According to r2SCAN+SOC + Boltzmann transport with a constant mean free path, WGe2 (tungsten digermanide) (space group Pnma, No. 62) (geometry optimized at the r²SCAN level, axis convention b < a < c) (remark: the same calculation in r2SCAN missed its lab check; a component's sign depends on the scattering that is assumed) has a 295 K ordinary Hall coeff. (low field, B along a, − for electrons, + for holes) of 35.1 ×10⁻¹⁰ m³/C, a low-field ordinary Hall constant at 295 K for a field applied along the b direction (positive if hole-like) of -44.5 ×10⁻¹⁰ m³/C, a low-field ordinary Hall coefficient RH at 295 K for B ∥ c of 8.81 ×10⁻¹⁰ m³/C and an orientationally averaged weak-field ordinary Hall coefficient at 295 K of -0.181 ×10⁻¹⁰ m³/C.